Simulation summary

## BiLuO4 (I41/a)
r²SCAN results
formation energy: -2.2 eV/atom

## NiLiH3 (Pm-3m), hydrogen-site nitrogen, 1 out of 24
BEEF-vdW results
density of states within about 0.4 eV of the Fermi level: 0.182 states/eV per atom
spin polarisation near the Fermi level: -8.57 %
net spin moment of the cell: 1.744 μB
largest spin moment on one atom: 0.601 μB

## GaInAg2Y4 (R-3m), neutral yttrium vacancy (14-fold site), pure-element reservoirs, 32-atom supercell
r²SCAN+SOC results
remark: doubtful: it includes the strain energy of another functional's geometry
formation energy: 1.9 eV

## NiSbO4 (I41md)
vdW-DF-C09 results
magnetic moment: 0.2 μB/atom